Simulation summary

MS1 gives a sheet of Hf2PtS3Se3 (Cm) (1 layer) a conduction band minimum below the vacuum level of 4.66 eV.
r²SCAN+rVV10 predicts that Al₂Ru₇CoTi₆ (C2) (remark: doubtful: it includes the strain energy of another functional's geometry) has an E_f of -0.82 eV atom⁻¹.
MS0 gives As substituting for Se (As_Se) (next to 1 Nb and 2 Zr) in a sheet of NbZr₂Se₆ (1 in 18) (remark: doubtful: it includes the strain energy of another functional's geometry) an energy of substitution of 1.30 eV.
DFT-HSE06 predicts that AlY₄Cl₅ (010) (C2/m) (3.7 Å film) has a conduction band minimum below the vacuum level of 2.64 eV.
MACE-MPA-0 (machine-learned potential) gives Pd₂Ni₂PtLa (Cmmm) a B0 of 130 GPa.
DFT-HSE06 predicts that a neutral H interstitial defect (Hᵢ) in Pa₃P₄ (I4̄3d) (28-atom cell) has a near-Fermi-level density of states (DOS, window half-width ≈ 0.4 eV) of 0.751 states/eV per atom.
optB88-vdW gives Ca3Ni7Si2 (R-3m) a computed band gap of 0.00 eV.
DFT-r2SCAN gives AlRu₆Ti₅ (Immm) an E_f of -0.87 eV atom⁻¹.
SOGGA predicts that Ga₂Ni₃Ba (P1̄) has a near-Fermi-level density of states (DOS, window half-width ≈ 0.4 eV) of 0.710 states/eV per atom.
DFT-PBEsol predicts that Au₅Y₃ (P6̄2m) has a mean atomic volume of 21.4 Å³ per atom.
DFT-PBEsol gives AuLiC₂ (P6̄m2) a mean atomic volume of 15.8 Å³ per atom.
DFT-HSE06 gives a neutral vacancy on the Pd sublattice (V_Pd) (13-fold site) in AlPd₃ (P4/mbm) (32-atom cell, Pd-rich) (remark: doubtful: it includes the strain energy of another functional's geometry) a defect formation enthalpy ΔHf of 1.74 eV.
PET-OMat-S (machine-learned potential) predicts that Ga₂PtMg₆ (101̄0) (P6̄2m) (20.1 Å film) has a surface energy of 0.77 J/m^2.
DFT-PBEsol predicts that a neutral In vacancy (site 3 of 4) in ScIn4AlN6 (C2) (36-atom cell) has a total magnetic moment per cell of 3 μ_B and a maximum site-projected spin moment of 0.560 μ_B.
DFT-PBEsol gives a neutral Mg vacancy (13-fold site) in Mg6CuGa2 (P-62m) (27-atom cell) a near-Fermi-level density of states (DOS, window half-width ≈ 0.4 eV) of 0.357 states/eV per atom.
DFT-r2SCAN gives P substituting for S (next to 2 Nb and 1 W) in a sheet of NbWS2Te2 (1 in 12) (remark: doubtful: the cells may differ in a second way, such as a distortion that only some of them made, so their differences needn't come from the stated change) an electron work function of 5.03 eV.